Calculated properties

| Formula | Symmetry | Functional | Result |
|---|---|---|---|
| monoclinic Ca2ZnOsO6 | P21/c | r²SCAN | magnetization 0.20 T; spin polarisation at the Fermi level 100 % |
| tetragonal Co2Pd | I4/mmm | r²SCAN | magnetization 1.32 T; spin polarisation at the Fermi level -65 % |
| orthorhombic CsNiNp2S4 | Cmcm | r²SCAN | magnetization 0.41 T; spin polarisation at the Fermi level 100 % |
| tetragonal CaYMgZn | P4mm | r²SCAN | magnetization 0.045 T; spin polarisation at the Fermi level 0.0 % |
| K6O3F | P21/m | r²SCAN | magnetization 0.054 T; spin polarisation at the Fermi level -100 % |
| orthorhombic Mn23B2C4 | Imm2 | r²SCAN | magnetization 0.017 T; spin polarisation at the Fermi level 1 % |
| tetragonal YU2N2S3 | I4/mmm | r²SCAN | magnetization 0.22 T; spin polarisation at the Fermi level 94 % |
| tetragonal V2MoRh | P4/mmm | r²SCAN | magnetization 0.16 T; spin polarisation at the Fermi level 41 % |
| monoclinic RbLiCu2(SO4)2(OH)·H2O | Cm | r2SCAN+U | magnetization 0.052 T |
| monoclinic Rb2KCdF6 | P21/c | r²SCAN | magnetization 0.061 T; spin polarisation at the Fermi level -100 % |
| NbSe2 | P63mc | r2SCAN+rVV10 | magnetization 0.15 T; spin polarisation at the Fermi level -65 % |
| Rb2KUCl8 | P2/m | r2SCAN+U | magnetization 0.025 T |
| tetragonal CrMnIr6 | P4/mmm | r²SCAN | magnetization 0.39 T; spin polarisation at the Fermi level 49 % |
| triclinic KAg2NpCl8 | P-1 | r2SCAN+rVV10 | magnetization 0.072 T |
| tetragonal Cs2NbBr2Cl4 | I4/mmm | r2SCAN+rVV10 | magnetization 0.041 T |
| trigonal KNiInCl6 | P312 | r2SCAN+U+rVV10 | magnetization 0.097 T |
| rhombohedral Na2LiNpBr6 | R3 | r2SCAN+U | magnetization 0.15 T |
| orthorhombic NiPd6Cu5 | Cmmm | r²SCAN | magnetization 0.13 T; spin polarisation at the Fermi level -29 % |
| MnFe3 | P63/mmc | r²SCAN | magnetization 0.73 T; spin polarisation at the Fermi level -61 % |
| orthorhombic Sc4SnSbN | Cmcm | r²SCAN | magnetization 0.13 T; spin polarisation at the Fermi level 27 % |
| monoclinic CsSrVI6 | C2 | r2SCAN+U+rVV10 | magnetization 0.053 T |
| trigonal FeRhF6 | P-31c | r2SCAN+U | magnetization 0.61 T |
| monoclinic GaAlCrF6 | C2 | r2SCAN+U | magnetization 0.35 T |
| rhombohedral MnAu12Al6 | R-3 | r²SCAN | magnetization 0.16 T; spin polarisation at the Fermi level 5 % |
| C14H24CuN2O10S4 | P-1 | r2SCAN+rVV10 | magnetization 0.022 T |
| rhombohedral Ac6NpO12 | R-3 | r2SCAN+U | magnetization 0.034 T |
| Ba2UTiS6 | C2/m | r2SCAN+rVV10 | magnetization 0.094 T; spin polarisation at the Fermi level 100 % |
| ThCr2Si2-type SrCo2P2 | - | r²SCAN | magnetization 0.16 T; spin polarisation at the Fermi level 29 % |
| Zr6MnCu | I4/mmm | r²SCAN | magnetization 0.16 T; spin polarisation at the Fermi level -9 % |
| rhombohedral Ti3Co4In | R-3m | r²SCAN | magnetization 0.32 T; spin polarisation at the Fermi level 100 % |
| triclinic C5H10Cl3MoO2 | P-1 | r2SCAN+rVV10 | magnetization 0.047 T |
| rhombohedral Fr3Co2Br8 | R-3m | r2SCAN+U+rVV10 | magnetization 0.12 T; spin polarisation at the Fermi level 78 % |